Calculated properties

Formula & System & Theory & Remark & Base-10 logarithm of the uptake rate on Mo(110) relative to SiOCH at 250 °C & Base-10 logarithm of the uptake rate on Mo(110) relative to SiOCH at 400 °C & Base-10 logarithm of the uptake rate on Mo(110) relative to SiOCH at 550 °C \\
\hline
bare Mo(110) versus methylated amorphous SiO2 (a model of SiOCH), with 2.8 Si-CH3 and 1.4 OH per nm² & initial uptake of MoOCl4 with no inhibitor, precursor at 10 Pa & transition-state theory on optB88-vdW//r2SCAN+rVV10 (no better than guessing on published processes) & r2SCAN+rVV10 missed its lab check on sticking probabilities; first steps on ideal surfaces, not a film's selectivity; one patch of a glass that a learned potential made; the slab may have a lower form; this approach missed its lab check on selectivity; uptake on Mo(110) may be too high & 2.8 & 3.2 & 3.5 \\